DFT results

SiH3CH3 adsorbed on Ni-terminated δ-Ni2Si(100) (axes b < a < c) precovered with 5.7 CO per nm², supercell area of 1.05 nm²; optB88-vdW//rev-vdW-DF2 (remark: the same calculation in rev-vdW-DF2 missed its lab check on clean surfaces; the layer rearranges into a higher form than its reference, and a lower one may exist; it may split as it lands); adsorption energy difference from the bare surface (positive if weaker): 0.33 eV
SiH2I on Mo3Si(110) with Si termination and an Cl precoverage of 8.9 per nm², supercell area of 1.35 nm²; RPBE//rev-vdW-DF2 (remark: the same calculation in rev-vdW-DF2 missed its lab check on clean surfaces; the layer rearranges into a higher form than its reference, and a lower one may exist; an adsorbed state may be short-lived); adsorption energy difference from the bare surface (positive if weaker): 2.27 eV
MoCp2Cl2 adsorbed on Mo(110) precovered with 24.0 B per nm², supercell area of 1.75 nm²; RPBE//rev-vdW-DF2 (remark: the same calculation in rev-vdW-DF2 missed its lab check on clean surfaces; an adsorbed state may be short-lived; it may split as it lands; the search may have missed a lower arrangement of the layer; the clean surface was searched harder than the layer; it binds differently on the clean surface); adsorption energy difference from the bare surface (positive if weaker): 0.27 eV
Al(CH3)2Cl adsorbed on Al-terminated RuAl(100) precovered with 2.5 Me-amd per nm², 1.61 nm² cell, Me-amd: N,N'-dimethylacetamidinate; rev-vdW-DF2 (remark: this method missed its lab check on clean surfaces; the clean surface's cell may differ in width); adsorption energy difference from the bare surface (positive if weaker): 0.37 eV
CCHCHCHCC adsorbate on a tetragonal WSi2(112) slab with Si termination and a pre-existing Si adlayer of 14.5 atoms/nm², supercell area of 1.24 nm²; optB88-vdW//rev-vdW-DF2 (remark: the same calculation in rev-vdW-DF2 missed its lab check on clean surfaces; the surface itself rearranges; the layer rearranges into a higher form than its reference, and a lower one may exist; the search may have missed a lower arrangement of the layer; the clean surface was searched harder than the layer); adsorption energy difference from the bare surface (positive if weaker): -0.06 eV
Cu(dmap)2 adsorbed on Al-terminated θ-CuAl2(001) precovered with 1.1 dmap per nm², 1.83 nm² cell, dmap: 1-dimethylamino-2-propoxide; optB88-vdW//rev-vdW-DF2 (remark: the same calculation in rev-vdW-DF2 missed its lab check on clean surfaces; the surface itself rearranges; a bond is so stretched that an adsorbate may be little more than its pieces; the clean surface was searched harder than the layer; it binds differently on the clean surface); adsorption energy difference from the bare surface (positive if weaker): 0.35 eV
SiH3SiHSiH3/NbSi2(10-12) (Si termination, CH3O precoverage 7.8 nm⁻²), supercell area of 1.53 nm²; RPBE//rev-vdW-DF2 (remark: the same calculation in rev-vdW-DF2 missed its lab check on clean surfaces; the surface itself rearranges; the layer rearranges into a higher form than its reference, and a lower one may exist; an adsorbed state may be short-lived); adsorption energy difference from the bare surface (positive if weaker): 3.12 eV
Ni(Me-amd)2 adsorbed on Al/Ni-terminated NiAl(110) precovered with 2.4 Me-amd per nm², 1.64 nm² cell, Me-amd: N,N'-dimethylacetamidinate; r2SCAN+rVV10//rev-vdW-DF2 (remark: the same calculation in rev-vdW-DF2 missed its lab check on clean surfaces; an adsorbed state may be short-lived; it binds differently on the clean surface); adsorption energy difference from the bare surface (positive if weaker): 1.47 eV
CHOH adsorbed on the (111) surface of rhodium precovered with 1.3 hfac per nm², 1.57 nm² cell, hfac: hexafluoroacetylacetonate; rev-vdW-DF2 (remark: this method missed its lab check on clean surfaces; the clean surface's cell may differ in width); adsorption energy difference from the bare surface (positive if weaker): -0.22 eV
CH3CH(CH3)OH adsorbed on the (111) surface of iridium precovered with 1.9 hfac per nm², 1.61 nm² cell, hfac: hexafluoroacetylacetonate; RPBE//rev-vdW-DF2 (remark: the same calculation in rev-vdW-DF2 missed its lab check on clean surfaces; the clean surface's cell may differ in width); adsorption energy difference from the bare surface (positive if weaker): 0.70 eV
Ru(CH3C(CH)CHC(CH2)CH3) adsorbed on Ru(10-15) precovered with 13.3 O per nm², 1.35 nm² cell; optB88-vdW//rev-vdW-DF2 (remark: the same calculation in rev-vdW-DF2 missed its lab check on clean surfaces; the layer rearranges into a higher form than its reference, and a lower one may exist; the search may have missed a lower arrangement of the layer; it binds differently on the clean surface); adsorption energy difference from the bare surface (positive if weaker): 2.63 eV
SiH3SiH2SiH2 adsorbed on Co/Si-terminated CoSi(100) precovered with 1.9 (Cp) per nm², 1.56 nm² cell; r2SCAN+rVV10//rev-vdW-DF2 (remark: the same calculation in rev-vdW-DF2 missed its lab check on clean surfaces; an adsorbate has partly split; an adsorbed state may be short-lived; the clean surface was searched harder than the layer; the slab's lower magnetic state isn't used; the clean surface's cell may differ in width); adsorption energy difference from the bare surface (positive if weaker): 0.28 eV